melt-quenched amorphous InGaZnO₄ (quench rate 270 K/ps), In atom (neighbours O at 2.12, 2.25, 2.26, 2.28 and 2.30 Å; H at 1.90 Å; nearest metal Ga at 2.99 Å; 1.9 Å from the defect) at interstitial H (charge -1; as H on metal; nearest metals In at 1.9 Å, In at 1.9 Å, Zn at 2.9 Å, Ga at 3.1 Å and Zn at 3.7 Å) by HSE06 on r2SCAN geometries (remark: such values missed their lab check, which had only other elements; a learned potential made the glass; usually not the lowest form at this charge) -> ¹¹⁵In NMR quadrupolar coupling parameter C_Q -251 MHz, electric field gradient asymmetry parameter 0.66